crystal & symmetry & system & functional & remark & result & lab value \\
\hline
ordered SnS$_{0.5}$Se$_{0.5}$ & Pmn2$_{1}$, orthorhombic & aluminum at the tin position (next to 3 Se), doped with 12.5% aluminum & LDA & doubtful & net spin moment of the cell 0.382 μB; largest spin moment on one atom 0.206 μB & - \\
ordered Hf$_{0.5}$Ti$_{0.5}$O$_{2}$ & C2, monoclinic & (100) face, 4.8 Å thick layer & GGA-PBEsol & - & ionization potential 7.99 eV & - \\
FeB-type TiSi & Pnma, orthorhombic & zirconium at the titanium position, substituted fraction x = 1/16 & PET-OMat-S (machine-learned potential) & - & substitution energy -0.09 eV & - \\
Na1 O2 Ti1 & R3m, rhombohedral & - & r²SCAN & - & lattice constant a 2.953 Å; lattice constant c 16.80 Å & - \\
Hf2NbN3 & Immm & (001) surface, 14.2 Å film & PET-OMat-S (machine-learned potential) & - & surface energy 2.27 J/m2 & - \\
Pt2S3Te & P3m1 & neutral S-on-Te antisite, 24-atom cell, from the pure elements & vdW-DF-C09 & doubtful: it includes the strain energy of another functional's geometry & formation energy -0.81 eV & - \\
Mg1 O3 Si1 & Imm2, orthorhombic & - & GGA-PBE & - & computed widest gap near the Fermi level 4.448 eV; computed gap between filled and empty levels 4.448 eV & Mg1 O3 Si1 (enstatite, Pbca): band gap = 8.8 eV (300 K, normal-incidence specular reflectance) \\
orthorhombic PtSi & Pnma & Ir substituting for Pt, 1 in 16 & r²SCAN & - & density of states within about 0.4 eV of the Fermi level 0.224 states/eV per atom & - \\
NbWSe4 & P-6m2 & Ga substituting for W, 1 in 4 & LDA & doubtful: it includes the strain energy of another functional's geometry & substitution energy 3.16 eV & - \\
Ni2 V1 & - & thin film exposing the (001) face, ~8 Å thick & GGA-PBEsol & - & density of states within about 0.2 eV of the Fermi level 1.416 states/eV per atom & - \\
ordered Ge$_{0.5}$Si$_{0.5}$O$_{2}$ & P$\bar{4}$2$_{1}$m, tetragonal & (001) face, 5.6 Å thick layer & GGA-PBEsol & - & electron affinity 5.24 eV & - \\
Ga6TeSe2S3 & - & sheet & GGA-PBEsol & - & highest zone-centre vibration of the computed cell 336.2 cm⁻¹ & - \\
Bi2 Br1 Cl1 O2 & P2$_{1}$/m, monoclinic & 2D form, 1 layer thick & PBEsol+D3(BJ) & - & electron affinity 4.78 eV & - \\
Ba1 F6 Sn1 & R$\bar{3}$, rhombohedral & - & HSEsol & - & computed smallest direct gap 7.205 eV & - \\
Pb4 S1 Se1 Te2 & P2/m, monoclinic & - & LDA & doubtful: it includes the strain energy of another functional's geometry & energy of mixing from Pb2SeTe and Pb2STe in the R-3m structure 2.562 meV/atom & - \\
N2 Ta1 W1 & P3m1, trigonal & (11$\bar{2}$0) face, 4.5 Å thick layer & GGA-PBEsol & - & computed band gap 0.00 eV & - \\